First-principles data

| crystal | case | method | remark | Mo 3d5/2 core-level binding energy relative to E_F (calibrated against one experimental peak) [eV] | molybdenum 3d5/2 core-electron binding energy shift (ΔCEBE) from the same level in the substrate [eV] |
|---|---|---|---|---|---|
| bare Mo(110) | surface Mo atom (bonded to 10 Mo, and to Cl of the adsorbate; 0.1 Å above the adsorbate-free surface's top heavy atom; one of 7 alike) beside the adsorbed product of the step MoCl4* → MoCl3* + Cl* (earlier: MoCl5 dissociates at its bond to Cl), coverage 0.89 per nm² | PBEsol ΔSCF on r²SCAN+rVV10 geometries | its lab check passed, but had no case like this; the product may have lower forms | 227.74 | -0.16 |